Calculated properties

[DFT-PBEsol] orthorhombic Al6S2OSe6 [Imm2, no. 44]: CBM effective mass = 0.23 m₀
[DFT-PBEsol] monoclinic CsHSb2MoO9 [P21/c, no. 14]: CBM effective mass = 2.22 m₀
[LAK] orthorhombic Ga4AlAs3Sb2 [Imm2, no. 44], pressure: 0.5 GPa: CBM effective mass = 0.08 m₀
[optB88-vdW] rhombohedral C4Cl3CoO4Ge [R3, no. 146], pressure: 1 GPa: CBM effective mass = 2.59 m₀
[LAK] trigonal Pb5MgSeTe5 [P3m1, no. 156]: CBM effective mass = 0.33 m₀
[DFT-r2SCAN] SrTiIrGa [F-43m]: CBM effective mass = 0.93 m₀
[DFT-r2SCAN] Sr2AgO2Br [R-3m]: CBM effective mass = 0.61 m₀
[DFT-PBEsol] orthorhombic Mg8SeTe7 [Fmm2, no. 42], +1.5% (100) biaxial strain: CBM effective mass = 0.17 m₀
[TASK] HgAlNO [Pmma] (remark: doubtful): CBM effective mass = 0.79 m₀
[PBEsol+D3(BJ)] Li2Ga2S3Te [C2]: CBM effective mass = 0.34 m₀
[rev-vdW-DF2] Hf3SSe5 [P31m]: CBM effective mass = 0.45 m₀
[BLYP+D3(BJ)] BaP2O4H4 [Ccce], -0.5% uniaxial strain along [001] (remark: doubtful: it relaxed to a cell whose proportions differ from the given one's by over 8%): CBM effective mass = 0.59 m₀